Computed values

Crystal, Symmetry, Method, "Calculated direct gap E_g,dir [eV]", measured
rock-salt KCl, Fm-3m, GW (G0W0@LDA), 8.118, "band gap 8.5 eV (rock-salt, approximate)"
CuAu-ordered GaAlAs2, -, GW (G0W0@PBE), 1.945, -